A C atom (bonded to 3 H and C; one of 2 alike) of intact adsorbed iPrOH on Ru(0001) slab with an ordered (2×2) overlayer of O adatoms in threefold hcp positions (¼ monolayer) (coverage 0.99 per nm²) was studied in r2SCAN ΔSCF on r2SCAN+rVV10 geometries (remark: not checked against measurements; the hole is probably overscreened in this small cell), where its core-level C 1s binding-energy shift (relative to C bonded to 3 H and C in gaseous iPrOH, after adding the adsorbate-free surface's work function) equals -0.24 eV and its final-state (screening) part of the C 1s shift (relative to C bonded to 3 H and C in gaseous iPrOH, after adding the adsorbate-free surface's work function) equals -1.46 eV. A gallium atom occupying a zirconium lattice site in zircon-type ZrSiO4 was studied in r2SCAN with HSE06 band edges + a polaron self-interaction correction (remark: a charge may not be stable; the host's gap may be too narrow; the carriers probably lie mostly on the host's atoms; this method missed its lab check), where its transition level above valence band (0/-1) equals 1.16 eV and its transition level below conduction band (0/-1) equals 5.29 eV. the gas-phase reaction Ir(C5Me5)(cod) → Ir(C5Me5) + cod (cod: 1,5-cyclooctadiene) was studied in ωB97M-V//PBE0-D3(BJ) (remark: not checked against measurements), where its bond dissociation enthalpy at 298 K equals 492.4 kJ/mol, its Gibbs energy of reaction at 298 K and 1 bar equals 421 kJ/mol, its Gibbs energy of reaction at 500 K and 1 bar equals 372 kJ/mol and its Gibbs energy of reaction at 700 K and 1 bar equals 324 kJ/mol. gaseous AlMe(SMe) (name: (methanethiolato)(methyl)aluminium) was studied in ωB97M-V//ωB97X-D3(BJ) (remark: not checked against measurements), where its vertical ionization energy equals 7.18 eV, its adiabatic ionization energy equals 6.36 eV, its vertical electron affinity equals 1.05 eV, its adiabatic electron affinity equals 1.47 eV and its anion vertical detachment energy equals 1.74 eV. Within RPBE//r2SCAN+rVV10, the etch step *GaF3 + HF(g) → *GaF3-F + H (on 1 O) (HF splitting its H-F bond) on fluorinated β-Ga2O3(010), with 2.9 terminal F and 8.7 bridging F per nm² (1.37 nm² cell) (remark: not checked against measurements; the surface is metastable, as it has a lower form) is found to have an activation barrier (from the adsorbed state) of 1.10 eV, a transition-state energy (relative to the separated reactants) of 0.39 eV and a reverse barrier of 0.72 eV. Within r2SCAN+rVV10, a cluster of 6 Ir atoms on Si(111) with each top Si atom bonded to one CH3 (lowest flat-lying form) (remark: may include a change of the surface itself; the flat form isn't level) is found to have a shortest Ir-Ir distance within the cluster of 2.30 Å, a shortest distance to a surface H atom of 2.39 Å, a net Bader charge on the cluster of -0.01 e, a net Hirshfeld spin moment on the cluster of 0.2 μB and an adhesion energy against the free cluster frozen in this shape (positive if bound) of 1.14 eV. The etch reaction MgF2(s) + CH4(g) → MgF(CH3)(g) + HF(g) of MgF2 (bulk) (space group P42/mnm) was studied in rev-vdW-DF2//r2SCAN+rVV10 (remark: only r2SCAN+rVV10 has a lab check's verdict), where its overall reaction energy per atom removed equals 5.78 eV. One Ar atom in borosilicate glass with a 4:15 molar ratio of boron to silicon (model composition Si30B8O72) (at one cell's lowest site, centred 3.22 Å from the nearest atom of the undisturbed glass, closest contact Ar to O 3.27 Å) was studied in rev-vdW-DF2 on r2SCAN+rVV10 geometries (remark: not checked against measurements; the glass is a bond-switching model), where its solution energy (from the free gas, negative if bound) equals -0.24 eV. Within HSE06-D3(BJ)//r2SCAN+rVV10, the reaction GeH4(g) → GeH3* + H* (dissociative adsorption) at the two atoms of one dimer (bare Si and bare Si) on Si0.25Ge0.75(001)-(2×1), clean surface (2.51 nm² cell) (remark: r2SCAN+rVV10 missed its lab check on barriers; one random arrangement of the alloy) is found to have an activation barrier (from the adsorbed state) of 0.34 eV, a transition-state energy (relative to the separated reactants) of -0.12 eV and a reverse barrier of 2.26 eV. Within optB88-vdW//rev-vdW-DF2, cleavage of chlorine from surface-bound NbCl5, with NbCl4 and Cl both staying adsorbed, on NbSi2(10-12) terminated by silicon (remark: the same calculation in rev-vdW-DF2 missed its lab check; the surface itself rearranges; it probably has a faster way to split) is found to have an activation barrier from the adsorbed reactant of 0.25 eV and an energy of the transition state relative to the gas-phase reactant of -2.19 eV. A vacant aluminum site in theta-alumina (charge -1, spin 1, on the Al site with 4 O at a mean 1.77 Å, about C2h symmetry, nucleus: Al with 4 O at 1.75 to 1.80 Å, 4.33 Å from the atom with the most spin, mean of 4 alike) was studied in r2SCAN on HSE06 geometries, where its quadrupole coupling eQVzz/h of ²⁷Al equals 5.36 MHz and its net spin on the atom (in its Voronoi cell) equals 0.000 electrons. the gas-phase ion-pair formation e⁻ + InCpCl2 → InCl2⁻ + Cp⁺ + e⁻ was studied in ωB97M-V//ωB97X-D3(BJ) (remark: not checked against measurements), where its thermochemical threshold energy at 0 K equals 7.20 eV.